DFT results

Task: estimate the PET-OMAD-S (machine-learned potential) result for the (0 0 1) surface plane of BaInSb (Pnma) (9.9 Å slab).
Answer: surface energy 0.45 J m-2

Q: What does PET-MAD-S 1.6 (machine-learned potential) give for the (1 0 0) surface plane of TiCu$_{4}$ (Pnma) (4.5 Å slab)?
A: The surface energy is 1.76 J m-2.

Task: estimate the BEEF-vdW result for the (1 1 0) surface plane of NbRhCoGa (F$\bar{4}$3m) (4.3 Å slab) (remark: doubtful: it includes the strain energy of another functional's geometry).
Answer: surface energy 1.73 J m-2

Q: What does N12-SX give for the (0 1 0) surface plane of MgAg$_{2}$SiSSe$_{3}$ (Cm) (16.2 Å slab) (remark: doubtful: it includes the strain energy of another functional's geometry)?
A: The surface energy is 0.34 J m-2.

Q: What does vdW-DF3-opt2 give for the (1 0 0) surface plane of TiNbSb (I4mm) (7.0 Å slab) (remark: doubtful: it includes the strain energy of another functional's geometry)?
A: The surface energy is 1.97 J m-2.

Q: What does PET-OMat-S (machine-learned potential) give for the (1 1 1) surface plane of Hf$_{2}$Co$_{6}$B (Fm$\bar{3}$m) (8.6 Å slab)?
A: The surface energy is 2.27 J m-2.

Q: What does DFT-HSE06 give for the (1 1 0) surface plane of Nb$_{3}$W$_{4}$Mo$_{4}$ (C2/m) (8.9 Å slab) (remark: doubtful: it includes the strain energy of another functional's geometry)?
A: The surface energy is 3.38 J m-2.

Q: What does DFT-r2SCAN give for the (1 1 0) surface plane of Tl$_{2}$ReCl$_{2}$Br$_{4}$ (C2/m) (23.0 Å slab) (remark: not the ground state)?
A: The surface energy is 0.07 J m-2.

Task: estimate the BLYP result for the (10-11) surface of Co2ZnSn4 (R-3m) (3.6 Å film) (remark: doubtful: it includes the strain energy of another functional's geometry).
Answer: surface energy 0.50 J m-2

Task: estimate the BEEF-vdW result for the (1 0 0) surface plane of Y$_{4}$Ga$_{2}$O (I4/mmm) (4.5 Å slab) (remark: doubtful: it includes the strain energy of another functional's geometry).
Answer: surface energy 1.02 J m-2

Task: estimate the DFT-r2SCAN result for the (1 1 0) surface plane of Mg$_{2}$Au$_{3}$Bi (P4/mmm) (7.1 Å slab).
Answer: surface energy 0.67 J m-2

Q: What does DFT-r2SCAN give for the (11$\bar{2}$0) surface plane of Hf$_{4}$AlC$_{2}$Se (P$\bar{6}$m2) (5.0 Å slab)?
A: The surface energy is 2.27 J m-2.

Task: estimate the DFT-HSE06 result for the (110) surface of Cd2ZnSSe2 (Cmc21) (18.6 Å film).
Answer: surface energy 0.72 J m-2

Task: estimate the rVV10 result for the (0 0 1) surface plane of Ca$_{3}$RhCu (Pmmn) (12.9 Å slab) (remark: doubtful: it includes the strain energy of another functional's geometry).
Answer: surface energy 0.69 J m-2

Task: estimate the DFT-PBEsol result for the (1 0 0) surface plane of α-Mg$_{2}$C$_{3}$ (10.5 Å slab).
Answer: surface energy 1.47 J m-2

Task: estimate the DFT-r2SCAN result for the (0 0 1) surface plane of LaCoGe$_{2}$ (Cmcm) (10.5 Å slab).
Answer: surface energy 1.07 J m-2